Computed values

1. monoclinic B₆Co₆CrMn₄V(101) surface (space group Pm): DFT-r2SCAN E_surf 3.07 J/m²